First-principles data

SrCaCo$_4$As$_4$ in I422 was studied in vdW-DF3-opt2, where its density of states N(E) averaged over approximately E$_F$ ± 0.2 eV equals 0.457 states/eV per atom.

Within DFT-r2SCAN, MgZnPt$_3$Si in R3m (remark: doubtful) is found to have a density of states N(E) averaged over approximately E$_F$ ± 0.2 eV of 0.174 states/eV per atom.

Within DFT-PBEsol, β-Nb$_2$C in P$\bar{3}$1m (-2% uniaxial deformation along [11$\bar{2}$0]) is found to have a density of states N(E) averaged over approximately E$_F$ ± 0.2 eV of 0.440 states/eV per atom, a strain-induced change in total energy of 5.845 meV atom⁻¹ and a uniaxial tensile stress (negative in compression) of -6.477 GPa.

Within DFT-r2SCAN, CaYSe2 in R-3m (+4.5% biaxial strain in the (0001) plane, other dimensions held) is found to have a density of states N(E) averaged over approximately E$_F$ ± 0.2 eV of 0.436 states/eV per atom, a Fermi-surface average of v$_F$ of 5.522 10⁵ m/s, a strain-induced change in total energy of 42.89 meV atom⁻¹ and an avg. in-plane stress (+ = tension) of 5.659 GPa.

delafossite PdCoO2 in R-3m (+3% shear strain between [1-100] and [0001]) was studied in HSE12s, where its density of states N(E) averaged over approximately E$_F$ ± 0.2 eV equals 0.071 states/eV per atom, its strain-induced change in total energy equals 2.032 meV atom⁻¹ and its shear stress σ$_s$ equals 2.167 GPa.

Within vdW-DF-C09, Ba$_4$Pd$_2$Au in R$\bar{3}$m is found to have a density of states N(E) averaged over approximately E$_F$ ± 0.2 eV of 0.548 states/eV per atom.

Within DFT-HSE06, Pd$_5$Ni in P$\bar{6}$2m (remark: doubtful: the run may have ended in a false, metastable or unconverged electronic or spin state) is found to have a density of states N(E) averaged over approximately E$_F$ ± 0.2 eV of 0.597 states/eV per atom and a spin polarization near the Fermi level of -66.42 %.

FeMg$_6$Ge$_2$ in P$\bar{6}$2m was studied in AM05, where its density of states N(E) averaged over approximately E$_F$ ± 0.2 eV equals 0.459 states/eV per atom, its spin polarization near the Fermi level equals -17.79 % and its largest atomic spin magnetic moment equals 1.936 μB.

Ru7Rh2Ni in P3m1 (-4.5% biaxial strain in the (0001) plane) was studied in WC, where its density of states N(E) averaged over approximately E$_F$ ± 0.2 eV equals 0.984 states/eV per atom.

Co$_2$AlSn$_2$ in P$\bar{3}$m1 ((10$\bar{1}$0) plane strained biaxially by +2%) was studied in r²SCAN+rVV10, where its density of states N(E) averaged over approximately E$_F$ ± 0.2 eV equals 0.333 states/eV per atom, its strain-induced change in total energy equals 9.901 meV atom⁻¹ and its avg. in-plane stress (+ = tension) equals 4.948 GPa.

Within DFT-PBEsol, BaAuSn in P$\bar{6}$m2 is found to have a density of states N(E) averaged over approximately E$_F$ ± 0.2 eV of 0.492 states/eV per atom, a Fermi-surface average of v$_F$ of 4.919 10⁵ m/s, a G$_H$ of 20.31 GPa, a Hill-averaged Young's modulus of 52.61 GPa, an elastic stiffness c11 of 100.8 GPa and an elastic stiffness c12 of 46.17 GPa.

Within MVS, Hf$_3$Sn in Pm$\bar{3}$m is found to have a density of states N(E) averaged over approximately E$_F$ ± 0.2 eV of 0.715 states/eV per atom and a Fermi-surface average of v$_F$ of 3.053 10⁵ m/s.

Hf$_5$Ru$_3$ in P4/mmm (using the Ti$_5$Ru$_3$ cell parameters) was studied in r²SCAN-L, where its density of states N(E) averaged over approximately E$_F$ ± 0.2 eV equals 0.550 states/eV per atom.

Within DFT (LDA), Hg$_2$Sn$_2$S$_3$Te in P4mm is found to have a density of states N(E) averaged over approximately E$_F$ ± 0.2 eV of 0.352 states/eV per atom.

Within r²SCAN+rVV10, VSnS3Se in Pm is found to have a density of states N(E) averaged over approximately E$_F$ ± 0.2 eV of 0.230 states/eV per atom, a spin polarization near the Fermi level of 76.76 % and a largest atomic spin magnetic moment of 1.273 μB.

BaSr$_2$Zn$_4$ in Immm was studied in DFT (LDA), where its density of states N(E) averaged over approximately E$_F$ ± 0.2 eV equals 0.756 states/eV per atom.

Within LAK, CuScGaTe$_4$ in P222 is found to have a density of states N(E) averaged over approximately E$_F$ ± 0.2 eV of 0.605 states/eV per atom.

NaIn$_2$LaP$_2$ in P$\bar{3}$m1 was studied in DFT-HSE06, where its density of states N(E) averaged over approximately E$_F$ ± 0.2 eV equals 0.515 states/eV per atom.

VBSbO in P4/nmm (using the VBAsO cell parameters) was studied in DFT-PBEsol, where its density of states N(E) averaged over approximately E$_F$ ± 0.2 eV equals 0.579 states/eV per atom, its spin polarization near the Fermi level equals 40.72 % and its largest atomic spin magnetic moment equals 1.996 μB.

Si$_2$C$_3$ in Imm2 (under an applied pressure of 3 GPa) was studied in r²SCAN-L, where its density of states N(E) averaged over approximately E$_F$ ± 0.2 eV equals 0.143 states/eV per atom.

Cu$_2$Al$_5$ in I4/mmm was studied in DFT-PBEsol, where its density of states N(E) averaged over approximately E$_F$ ± 0.2 eV equals 0.378 states/eV per atom.

Within DFT-r2SCAN, CoRu$_6$ in R$\bar{3}$m is found to have a density of states N(E) averaged over approximately E$_F$ ± 0.2 eV of 1.063 states/eV per atom, a spin polarization near the Fermi level of -5.06 % and a largest atomic spin magnetic moment of 1.897 μB.

HfSn2Te6 in C2/m (-1.5% uniaxial strain along [001], other dimensions held) was studied in HSE06+D3(BJ) (remark: doubtful), where its density of states N(E) averaged over approximately E$_F$ ± 0.2 eV equals 0.290 states/eV per atom.

PuZn$_2$ in Fd$\bar{3}$m was studied in DFT-HSE06, where its density of states N(E) averaged over approximately E$_F$ ± 0.2 eV equals 1.109 states/eV per atom, its spin polarization near the Fermi level equals 45.83 % and its largest atomic spin magnetic moment equals 5.262 μB.